Simulation summary

crystal & space group & case & measured & theory & remark & E$_{surf}$ [J/m^2] \\
\hline
trigonal Sc$_2$GaN$_3$ (10$\bar{1}$0) surface & P$\bar{3}$m1, #164 & 5.5 Å thick film & - & PBE & - & 1.81 \\
Zr2TaC2N & I4/mmm & (001) surface, 20.5 Å film & - & PBEsol & - & 1.84 \\
trigonal Ge$_4$Si$_3$C (11$\bar{2}$0) surface & P3m1, #156 & 5.6 Å thick film & - & PBEsol & - & 0.62 \\
monoclinic TiZr$_4$C$_5$ (100) surface & C2/m, #12 & 14.2 Å thick film & - & PW91 & doubtful: it includes the strain energy of another functional's geometry & 3.67 \\
orthorhombic Al$_2$ScLaO$_6$ (100) surface & Imm2, #44 & 7.9 Å thick film & - & PBEsol & doubtful: the cell's symmetry or starting geometry may have kept it from a lower structure & 1.67 \\
tetragonal diplatinum silicide (101) surface & I4/mmm, #139 & 9.8 Å thick film & - & SevenNet-l3i5 (machine-learned potential) & doubtful & 1.07 \\
ZrRuN2 & R-3m & (11-20) surface, 6.6 Å film & - & MACE-MPA-0 (machine-learned potential) & - & 1.46 \\
CdZn3S4 & Amm2 & (010) surface, 9.3 Å film & - & Stillinger-Weber (force field) & - & 1.20 \\
AgCuAs2S2 & Pmn2_1, no. 31 & (100) slab, 3.9 Å film & - & PET-OMAD-S (machine-learned potential) & - & 0.33 \\
LaBiS3 & P3m1 & (11-20) surface, 4.6 Å film & - & LAK & doubtful: it includes the strain energy of another functional's geometry & 0.36 \\
titania-II (100) surface & - & 9.0 Å thick film & TiO2 (rutile, P42/mnm): mean surface energy 2.2 J/m² (surface enthalpy) & Buckingham (force field) & - & 2.42 \\
rhombohedral Hg$_2$AsI (11$\bar{2}$0) surface & R3m, #160 & 4.4 Å thick film & - & PBE & doubtful: it includes the strain energy of another functional's geometry & 0.02 \\
ZrPtSi2 & Pmn21 & (100) surface, 4.1 Å film & - & PBE & - & 1.23 \\
fluorite-type nickel disilicide (110) surface & - & 7.7 Å thick film & - & MACE-MPA-0 (machine-learned potential) & - & 1.16 \\
orthorhombic CuNi$_2$Co (110) surface & Pmm2, #25 & 8.0 Å thick film & - & EAM (force field) & - & 1.73 \\
trigonal NaYOS (11$\bar{2}$0) surface & P3m1, #156 & 8.5 Å thick film & - & LDA & doubtful: it includes the strain energy of another functional's geometry & 0.48 \\
rhombohedral InGaAsSb (11$\bar{2}$0) surface & R3m, #160 & 8.8 Å thick film & - & revPBE & doubtful: it includes the strain energy of another functional's geometry & 0.22 \\
wurtzite beryllia (11$\bar{2}$0) surface & - & 13.5 Å thick film & - & MACE-MPA-0 (machine-learned potential) & - & 1.49 \\
orthorhombic NiPd$_2$Co (110) surface & Pmmm, #47 & 6.4 Å thick film & - & LDA & doubtful: the cells may differ in a second way, such as a distortion that only some of them made, so their differences needn't come from the stated change & 2.28 \\
WC-type niobium mononitride (11$\bar{2}$0) surface & P$\bar{6}$m2, #187 & 5.9 Å thick film & - & PBEsol & - & 3.17 \\
Pb4SSe2Te & C2/m & (100) surface, 7.1 Å film & - & MACE-MPA-0 (machine-learned potential) & - & 0.47 \\
ZrTiSi2 & Pmn21 & (100) surface, 7.4 Å film & - & PET-OMat-S (machine-learned potential) & - & 1.81 \\
hexagonal Pt$_2$Si$_3$ (0001) surface & P6$_3$/mmc, #194 & 6.0 Å thick film & - & PET-OMat-S (machine-learned potential) & - & 1.01 \\
La2Bi & I4/mmm & (100) surface, 4.6 Å film & - & AM05 & - & 0.94 \\